Computed values

monoclinic zirconium dioxide, Co$_{Zr}$, net spin 4 μB at charge +1 and 5 μB at charge 0 by HISS (remark: the same atoms are lower as another defect; the spin is unsure; the host also self-traps holes; such barriers missed their lab check, and real ones can be far lower) => classical hole-capture energy barrier from the crossing of the configuration-coordinate curves, initial charge 0 0.01 eV, non-radiative hole-capture barrier by Marcus theory, starting from charge state 0 0.03 eV
the aqueous cleavage of the Ga-P bond of Ga(OH)2(H2O)-PH2 (a cluster model of GaP) by HCl, 3 further explicit waters, etchant at 1 mol/L, its parts already together, a path on which the metal first binds the new group by ωB97M-V/C-PCM//B3LYP-D4 (remark: this method missed its lab check; in ωB97M-V/SMD it lies below a neighboring minimum, so is no barrier from that side; includes the metal's uptake of water; the metal may hold too few waters) => ΔG(TS3, Ga–P cleavage) vs. separated reactants at 25 °C -50.3 kJ mol⁻¹
regular Si-O bond near the interface of orthorhombic Hf0.5Zr0.5O2(100) on amorphous SiO2, 0.6 Å into the amorphous SiO2 from interface 1, total charge 0, reaction: Si-O + H2 → Si-H + H-O by r2SCAN (remark: one path at one site in one model; may include a change elsewhere in the stack; not checked against measurements) => E$_{IS}$ − E(site⁰) − E(H$_{2}$, gas) -0.06 eV, saddle-point energy relative to the neutral site and H$_{2}$ at infinite separation 2.69 eV, ΔE$_{FS}$ vs. neutral site + H$_{2}$(g) 2.11 eV
interstitial H near the interface of SiO$_{2}$ with the polar 4H-SiC faces, (0001) and (000-1), 1.5 Å into the amorphous SiO2 from interface 2, the C face, (000-1), of 4H-SiC against SiO2, bonded to 2 O at charge +1, bonded to 1 O at charge -1 by HSE06 (remark: one site in one model; the H stays a proton, with its electrons on the stack's own atoms) => net spin magnetic moment in charge state 0 1 Bohr magnetons, shortest interatomic distance from the H atom to a bonded neighbour, O, charge state 0 0.972 Å, intrinsic atomic orbital (IAO) partial charge of H in charge state 0 0.39 e, largest atomic Hirshfeld spin population, on C, charge state 0 0.56 Bohr magnetons
(111)-oriented polar orthorhombic Hf$_{0.5}$Zr$_{0.5}$O$_{2}$ (space group Pca2_1) between short-circuited (0001)-oriented ruthenium electrodes, 6 cation planes thick, ordered alloy, hcp Ru strained to fit the film, abrupt single-domain model, polarization counted from cubic fluorite, with 1/2 O added and 1/2 H added for each outermost cation at its top interface, polarized toward the top interface by r2SCAN+rVV10 (remark: not checked against measurements; the film became distorted at an interface) => ratio of the out-of-plane polarization in the middle of the film to that of the bulk 135 %
hydrogen interstitial (H_i) in amorphous Ga$_{2}$O$_{3}$ by HSE06 (remark: a learned potential made the glass; not checked against measurements; the RPA puts such levels lower in energy) => spread (1σ) of the +1/-1 defect transition level over sites 0.18 eV, standard deviation of the (+1/-1) charge transition level over sites, after any downhill hop in each charge state 0.17 eV, standard deviation of ε(+1/-1) across sites (hydride only for q = -1) 0.21 eV
N(CH$_{3}$)$_{3}$/NiAl(110), Al/Ni-terminated surface, 0.94 nm² cell by RPBE//rev-vdW-DF2 (remark: not checked against measurements) => average adsorption energy per adsorbate at a coverage of 1.1 nm⁻² (negative if bound) -0.15 eV, average adsorption energy per adsorbate at a coverage of 2.1 nm⁻² (negative if bound) 0.04 eV
Pca2_1 Hf$_{0.5}$Zr$_{0.5}$O$_{2}$ (011) slab in vacuum (8 cation layers), polar axis c, Hf and Zr in alternate planes, with 3 H2O taken up on each face per 37 Å² cell by one-shot HSE06 on r2SCAN+rVV10 orbitals and geometries (remark: not checked against measurements; includes the effect of the field from its faces' net charge) => slab energy in excess of the bulk crystal and free H$_{2}$O at 0 K, divided by the total area of both surfaces 0.069 J/m2, E − E$_{ref}$ (ref.: bulk monoclinic P21/c with isolated H$_{2}$O at 0 K) 86.3 meV per cation
gas-phase ion-pair formation e⁻ + Ru(PhEt) → Ru⁻ + PhEt⁺ + e⁻, PhEt: ethylbenzene by ωB97M-V//ωB97X-D3(BJ) (remark: not checked against measurements; an atom's spin-orbit lowering may be too small) => 0 K thermochemical threshold energy 9.57 eV
amorphous In-Ga-Zn oxide (In:Ga:Zn = 3:1:2), O atom (bonded to 3 In and 1 Zn; 3.90 Å from the defect) at an O vacancy (charge +2; the missing O was bonded to 2 In and 2 Zn; nearest metals Zn at 1.9 Å, In at 2.2 Å, In at 2.3 Å, Zn at 2.5 Å and In at 3.6 Å) by LAK on r2SCAN geometries (remark: such values missed their lab check; a learned potential made the glass) => electric quadrupole coupling constant C_Q of the O-17 nucleus -2.40 MHz
N3≡Si• dangling bond near the Si$_{3}$N$_{4}$/GaN polar-face interfaces, 5.1 Å into the amorphous Si3N4 from interface 2, the N face, (000-1), of GaN against Si3N4, total charge 0, reaction: Si-H + H′2 → Si-H′ + HH′ by RPBE (remark: one path at one site in one model; a route with other bond changes is lower; not checked against measurements) => barrier for the forward reaction 2.38 eV, activation energy of the reverse reaction 2.38 eV
ZrTi2Ga4 [I4/mmm], r2SCAN structure by r2SCAN + SOC => specific Sharvin conductance, (001) plane 0.742 ×10¹⁵ S/m², specific Sharvin conductance, (100) plane 0.469 ×10¹⁵ S/m², specific Sharvin conductance, (110) plane 0.444 ×10¹⁵ S/m², specific Sharvin conductance, (101) plane 0.627 ×10¹⁵ S/m², specific Sharvin conductance, (111) plane 0.585 ×10¹⁵ S/m²
hawleyite (cadmium sulphide), Y$_{Cd}$ by DD-RSH-CAM (remark: a further charge may be stable; this method missed its lab check) => q$_{max}$ (stable charge states) 1 e, lowest stable net charge 0.00 e
Gd,Nb co-doped antipolar orthorhombic Pbca ZrO$_{2}$ with 12.5% Gd and 12.5% Nb on the cation sites, stress-free, one quasi-random Zr24Gd4Nb4O64 cell by r2SCAN (remark: not checked against measurements) => short lattice constant of the pseudocubic cell 5.070 Å, median of the three pseudocubic lattice parameters 5.128 Å, longest cell edge in the pseudocubic setting 5.284 Å
amorphous HfO$_{2}$ surface with an OH density of 6.7 nm⁻², reaction WCl5 → WCl4* + Cl*, 1.19 nm² cell, gas at 10 Pa by transition-state theory on HSE06-D3(BJ)//r2SCAN+rVV10 (remark: r2SCAN+rVV10 missed its lab check on sticking probabilities; a higher saddle may lie on the way; includes a rearrangement of the surface; one patch of a glass that a learned potential made; other bonds change too; the product can fall back, so it assumes a further step that takes 1 s) => log10(net TOF / s⁻¹) at 150 °C, without competing reactions 4.1, log10(net TOF / s⁻¹) at 250 °C, without competing reactions 4.1, log10(net TOF / s⁻¹) at 350 °C, without competing reactions 4.0, log10(net TOF / s⁻¹) at 450 °C, without competing reactions 3.9
single Ru adatom on Si0.5Ge0.5(100)-(2×1), with one H on each dimer atom, including any reaction with the surface by HSE06+D3(BJ)//r2SCAN+rVV10 (remark: the same calculation in r2SCAN+rVV10 missed its lab check; an atom lies within the surface; it reacts with the surface, and a lower structure may well be missing) => binding energy relative to the free atom (positive = bound) 3.78 eV
free pair of neutral rubidium and antimony atoms, lowest electronic state found, relative to the separate atoms by scalar-relativistic Hartree-Fock (remark: not checked against measurements) => E$_{int}$ at R = 0.3 Å 11092.3 eV, E$_{int}$ at R = 0.35 Å 7603.4 eV, E$_{int}$ at R = 0.4 Å 5295.9 eV, E$_{int}$ at R = 0.45 Å 3753.2 eV, E$_{int}$ at R = 0.5 Å 2752.0 eV, E$_{int}$ at R = 0.6 Å 1593.6 eV
polar orthorhombic (Pca21) ZrO$_{2}$ with Gd on 6.25% of the cation sites and compensating vacancies on 1.56% of the O sites, (111) film at +1% biaxial strain, one quasi-random Zr30Gd2O63 cell by LDA (remark: not checked against measurements; 4f levels left out) => calculated bandgap energy (counting any defect levels) 3.53 eV
oxygen vacancy with incorporated nitrogen near the interface between amorphous Al$_{2}$O$_{3}$ and the amorphous InGaZn$_{4}$O$_{7}$ beneath it, 2.2 Å into the amorphous InGaZn4O7 from interface 1 by HSE06 (remark: one site in one model; the glass itself may hold the carrier; the passivant doesn't stay bonded at the defect; includes a wider rearrangement of the stack; this method missed its lab check) => E(+4/+3) − E$_{V}$, with E$_{V}$ of amorphous InGaZn$_{4}$O$_{7}$ 0.74 eV
amorphous multicomponent oxide with In, Ga and Zn cations in a mole ratio of 1:1:4, In atom (bonded to 5 O; 3.66 Å from the defect) at an O vacancy holding one H (charge -1; as H on metal; the missing O was bonded to 4 Zn; nearest metals Zn at 1.1 Å, Zn at 1.6 Å, Zn at 2.2 Å, Zn at 3.2 Å and Zn at 3.3 Å) by r2SCAN (remark: such values missed their lab check, which had only other elements; a learned potential made the glass; metals trap two of the electrons, and in HSE06 such forms are almost never as stable as charge +1; includes a lasting rearrangement of the glass) => ¹¹⁵In C_Q -240 MHz, EFG tensor asymmetry 0.54
bare TiN(100), reaction Hthd → C11H19O2* + H* (by C-H scission, with the H going to the surface's N; Hthd = 2,2,6,6-tetramethyl-3,5-heptanedione (enol)), 1.78 nm² cell, gas at 10 Pa by transition-state theory on optB88-vdW//r2SCAN+rVV10 (remark: r2SCAN+rVV10 missed its lab check on sticking probabilities; with estimated vibrations) => log10 of the forward rate constant from the adsorbed state (s⁻¹) at 250 °C -4.7
bare W(110), reaction Ta(NtBu)(NMe2)3 → Ta(NtBu)(NMe2)2* + NMe2* (Ta(NtBu)(NMe2)3 = (tert-butylimido)tris(dimethylamido)tantalum) at a full inhibitor layer of aniline (bound by aniline → C6H6N* + ½ H2; 2.0 per nm²), 1.48 nm² cell, gas at 10 Pa by transition-state theory on optB88-vdW//r2SCAN+rVV10 (remark: not checked against measurements; the product can fall back, so it assumes a further step that takes 1 s; with estimated vibrations) => log10(net TOF / s⁻¹) at 150 °C, without competing reactions -3.3, log10(net TOF / s⁻¹) at 250 °C, without competing reactions -6.3, log10(net TOF / s⁻¹) at 350 °C, without competing reactions -8.3
silicon, Sc$_{Si}$, net spin 0 μB at charge +1 and 1 μB at charge 0, in a metastable form at charge 0 by HSE06 (remark: it has rearranged away from the named sites) => ΔQ (+1/0) 1.03 amu^½ Å, largest atomic displacement between the +1 and 0 charge states 0.07 Å
gaseous Ga(OH)3, name: trihydroxogallium by ωB97M-V//ωB97X-D3(BJ) => Ga(4s) character of the attached electron's orbital at the anion's equilibrium geometry 35 %, Ga(4p) character of the attached electron's orbital at the anion's equilibrium geometry 24 %, O(2p) character of the attached electron's orbital at the anion's equilibrium geometry 23 %, H(1s) character of the attached electron's orbital at the anion's equilibrium geometry 5 %, excess-electron orbital weight outside the occupied free-atom shells (relaxed anion) 11 %, root-mean-square radius of the excess electron's orbital at the optimized anion geometry 2.0 Å